decomposition of surface-bound CH₂CCH₂ to surface-bound CH₂C and CH₂ on silicon-terminated tetragonal WSi₂(112) by optB88-vdW//rev-vdW-DF2 (remark: the same calculation in rev-vdW-DF2 missed its lab check; the surface itself rearranges) → activation barrier from the adsorbed reactant 0.71 eV, energy of the transition state relative to the gas-phase reactant -1.24 eV
WO₂Br* → WOBr* + O* on W(110) by rev-vdW-DF2 (remark: this method missed its lab check) → activation barrier from the adsorbed reactant 0.17 eV
reaction Al(C2H5)2(Cp)* → Al(C2H5)(Cp)* + C2H5* on Al-terminated θ-CuAl2(001) by r2SCAN+rVV10//rev-vdW-DF2 (remark: the same calculation in rev-vdW-DF2 missed its lab check) → activation barrier from the adsorbed reactant 0.29 eV, energy of the transition state relative to the gas-phase reactant -1.05 eV
CHNH₂* → CHNH* + H* on Mo(321) by optB88-vdW//rev-vdW-DF2 (remark: the same calculation in rev-vdW-DF2 missed its lab check) → activation barrier from the adsorbed reactant 0.85 eV
surface reaction IrH(PF₃)* → Ir(PF₃)* + H* on the Si-terminated IrSi(011) surface (axes b < a < c) by RPBE//rev-vdW-DF2 → activation barrier from the adsorbed reactant 0.81 eV
*CH₃Cl → *CH₃ + *Cl on Mo₃Si(110) (Si-terminated) by optB88-vdW//rev-vdW-DF2 (remark: the same calculation in rev-vdW-DF2 missed its lab check) → activation barrier from the adsorbed reactant 0.90 eV, energy of the transition state relative to the gas-phase reactant 0.35 eV
reaction Al(C2H5)2(Cp)* → Al(C2H5)(Cp)* + C2H5* on Al-terminated Al3Ti(110) by rev-vdW-DF2 (remark: this method missed its lab check; the barrier may be far too high, as the path may not begin at the reactant's lowest pose; the saddle is mainly another motion than the bond's breaking) → activation barrier from the adsorbed reactant 0.61 eV, energy of the transition state relative to the gas-phase reactant -0.50 eV
*AlCl₂ → *AlCl + *Cl on Al₃Ta(110) (Al-terminated) by r2SCAN+rVV10//rev-vdW-DF2 (remark: the same calculation in rev-vdW-DF2 missed its lab check; the top lies below the separated reactants or products) → activation barrier from the adsorbed reactant 0.56 eV